Formula; Case; Method; Remark; Incorporation energy of ½F2 into the O vacancy (initial charge 0, final charge +1, Fermi energy at the CBM, negative if exothermic) [eV]; Incorporation energy of ½F2 into the O vacancy (initial charge +2, final charge +1, Fermi energy at the CBM, negative if exothermic) [eV]
F_O in low-density a-InGaZnO4 (5.53 g/cm³); where the host O had one 1.91 Å bond to Ga and three bonds to Zn of 2.01, 2.03 and 2.19 Å; DD-PBE0; "a learned potential made the glass; not checked against measurements; one site in one model"; -4.52; -5.14